Computed values

Calculations on an In atom (bonded to 5 O; 2.68 Å from the defect) at an O vacancy (charge +2; the missing O was bonded to 1 In, 1 Ga and 2 Zn; nearest metals Ga at 2.0 Å, Zn at 2.1 Å, Zn at 2.5 Å, In at 2.7 Å and Ga at 3.5 Å) in amorphous In-Ga-Zn-O (In:Ga:Zn = 1:3:2) with LAK on r2SCAN geometries (remark: such values missed their lab check, which had only other elements; a learned potential made the glass; includes a lasting rearrangement of the glass) yield a ¹¹⁵In quadrupole coupling C_Q (eQV_zz/h) of -340 MHz.
Calculations on an In atom (neighbours O at 2.17, 2.17, 2.20, 2.23 and 2.34 Å; H at 1.93 Å; nearest metal Ga at 3.05 Å; 1.93 Å from the defect) at an O vacancy holding two H (charge +2; as one H on metal and a hydroxyl; the missing O was bonded to 2 In and 2 Zn; nearest metals In at 2.1 Å, In at 2.1 Å, Zn at 2.2 Å, Zn at 2.5 Å and Ga at 3.4 Å) in amorphous InGaZnO4 cooled from the melt at 3 K/ps with LAK on r2SCAN geometries (remark: such values missed their lab check, which had only other elements; a learned potential made the glass) yield a ¹¹⁵In quadrupole coupling C_Q (eQV_zz/h) of 264 MHz and an EFG asymmetry parameter η of 0.01.
Calculations on an In atom (bonded to 6 O; to 5 O without the defect; 3.84 Å from the defect) at an O vacancy holding one H (charge -1; as H on metal; the missing O was bonded to 3 In; nearest metals In at 1.7 Å, In at 2.0 Å, In at 2.3 Å, In at 2.9 Å and Zn at 3.4 Å) in amorphous oxide of In and Zn in the atomic ratio 5:1 with r2SCAN (remark: such values missed their lab check, which had only other elements; a learned potential made the glass; the structure isn't a minimum in HSE06; it may ionize in a larger cell; metals trap two of the electrons, and in HSE06 such forms are almost never as stable as charge +1) yield a ¹¹⁵In quadrupole coupling C_Q (eQV_zz/h) of -168 MHz and an EFG asymmetry parameter η of 0.81.
With LAK on r2SCAN geometries, we obtain for an In atom (bonded to 5 O; 2.97 Å from the defect) at interstitial H (charge -1; as a hydroxyl; nearest metals In at 2.4 Å, In at 2.5 Å, In at 2.7 Å, In at 2.9 Å and In at 2.9 Å) in amorphous In2O3 (remark: such values missed their lab check, which had only other elements; a learned potential made the glass; it may ionize in a larger cell; metals trap two of the electrons, and in HSE06 such forms are almost never as stable as charge +1; includes a lasting rearrangement of the glass) a ¹¹⁵In quadrupole coupling C_Q (eQV_zz/h) of 214 MHz.
With HSE06 on r2SCAN geometries, we obtain for an In atom (bonded to 5 O; 3.14 Å from the defect) at interstitial H (charge +1; as a hydroxyl; nearest metals Ga at 2.5 Å, In at 2.7 Å, Zn at 2.8 Å, Ga at 3.1 Å and In at 3.1 Å) in amorphous In-Ga-Zn-O (In:Ga:Zn = 3:2:1) (remark: such values missed their lab check, which had only other elements; a learned potential made the glass; includes a lasting rearrangement of the glass) a ¹¹⁵In quadrupole coupling C_Q (eQV_zz/h) of 279 MHz.
Calculations on an In atom (bonded to 6 O; 3.83 Å from the defect) at interstitial H (charge -1; as H on metal; nearest metals Ga at 1.7 Å, Zn at 1.8 Å, Ga at 2.7 Å, Ga at 3.1 Å and In at 3.2 Å) in amorphous In-Ga-Zn-O (In:Ga:Zn = 2:3:1) with r2SCAN (remark: such values missed their lab check, which had only other elements; a learned potential made the glass; usually not the lowest form at this charge) yield a ¹¹⁵In quadrupole coupling C_Q (eQV_zz/h) of 225 MHz and an EFG asymmetry parameter η of 0.36.
With HSE06 on r2SCAN geometries, we obtain for an In atom (bonded to 7 O at 2.17 to 2.39 Å) in amorphous oxide of In and Ga in the atomic ratio 2:1 (defect-free, melt-quenched sample 5) (remark: such values missed their lab check, which had only other elements; a learned potential made the glass) a ¹¹⁵In quadrupole coupling C_Q (eQV_zz/h) of 142 MHz.
Calculations on an In atom (bonded to 7 O; 3.53 Å from the defect) at an O vacancy (charge 0; the missing O was bonded to 2 Ga; nearest metals Ga at 1.6 Å, Ga at 1.7 Å, Ga at 2.6 Å, In at 3.3 Å and In at 3.5 Å) in amorphous oxide of In and Ga in the atomic ratio 1:2 with LAK on r2SCAN geometries (remark: such values missed their lab check, which had only other elements; a learned potential made the glass) yield a ¹¹⁵In quadrupole coupling C_Q (eQV_zz/h) of -89 MHz.